1. Ca$_{4}$As$_{2}$S (space group P3m1, trigonal): SevenNet-0 (machine-learned potential) ΔH$_{f}$ -1.1 eV atom⁻¹
2. Ru$_{4}$RhCo$_{3}$ (space group Pmm2, orthorhombic): PBEsol ΔH$_{f}$ 0.1 eV atom⁻¹